DFT results

slab model of the monoclinic ZrO₂ (001) surface (P21/c, free-standing, 6 cation layers), 2×1 cell, bare, doped with 2 Y for Zr and 1 O vacancy per 54 Å² cell, dopants in the middle layers by r2SCAN+rVV10 (remark: not checked against measurements; the doped film is only metastable) -> avg. effective CN of Y 6.7, average bond length d_avg at the Y site 2.278 angstrom, average Bader effective charge of Y 2.25 e, d_min(Y–Y) 4.96 angstrom, separation of the closest Y–V_O pair 2.09 angstrom, change in bond vectors far from the dopant atoms (mean) 0.13 angstrom